{"compound": "β-Si3N4(0001) functionalized with NH2 at 6.0/nm² and NH at 6.0/nm²", "system": "band of the Si-N stretch of NH2 bonded to Si (mixed with the Si-N stretch of NH2 bonded to Hf and Si; 2 modes per cell) at the reacting site before the step N-HfCl2(NH2)* + NH3 → N-HfCl(NH2)2* + HCl (earlier: HfCl4 binds at N-H and loses Cl as HCl, then NH3 replaces the grafted group's Cl with NH2, releasing HCl), A_cell = 1.5 nm²", "method": "rev-vdW-DF2", "average interatomic distance in the bonds that stretch [Å]": 1.751}
{"compound": "fluorinated wurtzite ZnO(0001), with 5.6 bridging F per nm²", "system": "band of the symmetric Zn-F stretch of F bonded to three Zn (6 modes per cell), 1.1 nm² cell", "method": "DFT (PBEsol)", "remark": "the slab has an unscreened polarization field", "average interatomic distance in the bonds that stretch [Å]": 2.109}
{"compound": "α-cristobalite SiO2(101) with 4.9 single silanols per nm²", "system": "band of the Si-O stretch of OH bonded to Mg and Si (one mode per cell) at the reacting site after the step Mg-O-H* + Hf(NMe2)4 → Mg-O-Hf(NMe2)3* + HNMe2 (earlier: MgCp2 binds at O-H and loses Cp as CpH, then H2O replaces the grafted group's Cp with OH, releasing CpH), 1.6 nm² cell", "method": "r²SCAN+rVV10", "remark": "the product may have lower forms", "average interatomic distance in the bonds that stretch [Å]": 1.668, "axial component of the bond's Cartesian interatomic force constant [eV/Å²]": 20.5}
{"compound": "adsorbate-free MgO(100)", "system": "band of the symmetric N-C stretch of CH3 bonded to N (one mode per cell) at the reacting site after the step SiMe3(NMe2) → SiMe3* + NMe2*, A_cell = 1.4 nm²", "method": "HSE06-D3(BJ)", "remark": "the product may have lower forms", "average interatomic distance in the bonds that stretch [Å]": 1.431}